Calculated properties

Within DD-PBE0 on HSE06 geometries, the point defect B_i in 4H-SiC (4H polytype, charge +2, spin 1/2, about C3v symmetry, nucleus: C with 4 Si at 1.87 to 1.90 Å, 4.49 Å from the atom with the most spin, mean of 3 alike) is found to have an isotropic ¹³C hyperfine coupling constant of 10.6 MHz, a dipolar ¹³C hyperfine coupling constant T (A∥ = a_iso + 2T) of 1.03 MHz and a Voronoi spin population of the atom of 0.011 electrons.